DFT results

YSc2InN4 in P4/mmm, ε_biax = +1% in the (001) plane by r2SCAN meta-GGA (remark: without LO-TO splitting) -> highest zone-center phonon frequency 542 cm-1
L12 FePd3, ε_biax = +4.5% in the (110) plane by r2SCAN meta-GGA (remark: without LO-TO splitting) -> highest zone-center phonon frequency 233 cm-1
Cd2TiSe2S2 in Fmm2 by DFT (PBEsol) (remark: without LO-TO splitting) -> highest zone-center phonon frequency 417 cm-1
Mo2Ru3Ni in P-6m2, applied [11-20]–[1-100] shear of +4.5% by DFT (PBEsol) (remark: without LO-TO splitting) -> highest zone-center phonon frequency 251 cm-1